Simulation summary

HSE06 run on K3DyMgHfO6 (P6322) (remark: 4f levels left out) finished: calculated Eg (direct) = 5.69 eV, calculated band gap with SOC = 5.64 eV